DFT results

compound & case & theory & remark & result \\
\hline
InGaZnO$_{4}$ (amorphous, low density, 5.24 g/cm³) & O atom (bonded to 3 In and 1 Ga; 2.85 Å from the defect) at an O vacancy holding two H (charge 0; as two H on metals; the missing O was bonded to 2 Ga and 1 Zn; nearest metals Ga at 1.9 Å, Zn at 2.1 Å, Ga at 2.2 Å, In at 3.4 Å and Ga at 3.7 Å) & LAK on r²SCAN geometries & such values missed their lab check; a learned potential made the glass; the sign means little, as η is near 1 & nuclear quadrupole coupling constant C_Q of ¹⁷O -1.93 MHz \\
gas-phase formation of Mo(CH$_{3}$O)Cl$_{4}$ and HCl from MoCl$_{5}$ and CH$_{3}$OH by protonolysis & - & PW6B95-D3(BJ)//ωB97X-D3(BJ) & the same calculation in ωB97M-V missed its lab check on activation energies & ΔH‡(298 K) relative to separated reactants on the doublet surface 2.0 kJ mol⁻¹ \\
gaseous Nb(NtBu)H2 & name: (tert-butylimido)dihydridoniobium & ωB97M-V//ωB97X-D3(BJ) & a ground state's spin is unsure & energy of the optimised, rearranged cation relative to the vertically ionised molecule -0.44 eV \\
tetragonal (P42/nmc) ZrO$_{2}$ doped with 25 at.% Sn (cation basis) & stress-free, Zr$_{24}$Sn$_{8}$O$_{64}$ SQS supercell, one configuration & r²SCAN+rVV10 & the tetragonal cell is distorted, and is tetragonal only on average & effective coordination number of Sn 5.7; average length of bonds to Sn 2.059 angstrom; effective coordination number of Zr 6.3; average length of bonds to Zr 2.140 angstrom; effective coordination number of O 3.1; average length of bonds to O 2.119 angstrom \\
a-Al$_{2}$O$_{3}$ slab with 7.2 surface OH per nm² & reaction O-[C3H9Si]* + GaCl3 → O-GaCl2* + [C3H9Si]Cl at a full inhibitor layer of (dimethylamino)trimethylsilane (bound by SiMe3(NMe2) + H* → SiC3H9* + C2H7N; 2.7 per nm²), cell footprint 1.11 nm² & HSE06-D3(BJ)//r²SCAN+rVV10 & not checked against measurements; one patch of a glass that a learned potential made; the slab has a lower form & energy of the transition state with respect to the separated reactants 0.23 eV; energy barrier with respect to the adsorbed state 1.61 eV; adsorbed-product state energy with respect to the isolated reactants -0.12 eV; overall energy change of reaction from isolated reactants to isolated products 0.12 eV \\
WCl$_{6}$* + SiH$_{3}$* → WCl$_{5}$* + SiH$_{3}$Cl* step on the (112) surface of tetragonal WSi$_{2}$ with Si termination & - & optB88-vdW//rev-vdW-DF2 & the same calculation in rev-vdW-DF2 missed its lab check; no saddle, as the path falls straight to the products & activation energy along the proposed path, from separately adsorbed reactants 0.28 eV \\
gas-phase ion-pair formation e⁻ + In(allyl)3 → In(allyl)2⁺ + allyl⁻ + e⁻ & - & PBE0-D3(BJ)//ωB97X-D3(BJ) & not checked against measurements & thermodynamic energy threshold E$_{thr}$ at 0 K 7.36 eV \\
the gas-phase reaction [AlF3]2 → 2 AlF3 & - & a collision-limit estimate on PBE0-D3(BJ) & not checked against measurements & log10 k$_{∞}$ (s⁻¹), upper bound, 200 °C -3.7; log10 k$_{∞}$ (s⁻¹), upper bound, 300 °C 0.1; log10 k$_{∞}$ (s⁻¹), upper bound, 400 °C 2.8 \\
amorphous indium gallium zinc oxide with an atomic ratio of In:Ga:Zn = 1:1:4 & O atom (bonded to 2 In and 2 Zn at 1.97 to 2.19 Å), undefected host, quenched structure no. 2 & r²SCAN & such values missed their lab check; a learned potential made the glass & nuclear quadrupole coupling constant C_Q of ¹⁷O 1.81 MHz; EFG tensor asymmetry 0.41 \\
CH$_{3}$CH$_{2}$C(a) → CH$_{3}$CHC(a) + H(a) on the Si-terminated (111) face of TiSi$_{2}$, Strukturbericht C54 & - & harmonic transition-state theory on optB88-vdW//rev-vdW-DF2 & the same calculation in rev-vdW-DF2 missed its lab check on barriers & log10 k$_{fwd}$ (s⁻¹) at 200 °C 7.0; log10 k$_{fwd}$ (s⁻¹) at 300 °C 8.0; log10 k$_{fwd}$ (s⁻¹) at 400 °C 8.7; 300 °C reverse rate constant per site at unit coverages, log10(k/s⁻¹) 8.4 \\
aqueous cleavage of the Si-Si bond of SiH(OH)-SiH2 in the ring SiH(OH)(SiH2)4 (a cluster model of amorphous silicon) by OH⁻ & explicit solvation by 3 extra waters, 1 molar etchant, direct channel, not via an adduct & LC-ωPBE-D3(BJ)/SMD//B3LYP-D4 & this method missed its lab check; a lower path may exist & ΔG‡(25 °C, largest rise from reactants or any earlier minimum) 78.7 kJ mol⁻¹; log10(k$_{Eyring}$/s⁻¹) per bond at 25 °C with 1 mol/L etchant -1.0 \\
aqueous conversion of [Sn(C3H4N2)(OH)(H2O)2]⁺ (distorted seesaw, singlet, ligand bound by 1 ring N, protonated at ring N) to [Sn(C3H4N2)(OH)(H2O)]⁺ (trigonal pyramidal, singlet, ligand bound by 1 ring N, protonated at ring N) & balanced by liquid water; ligand, in any protonation state: pyrazole & r²SCAN-D4/SMD//B3LYP-D4 with no outer waters & not checked against measurements & Gibbs energy change under standard-state conditions at 25 °C -3.0 kJ mol⁻¹ \\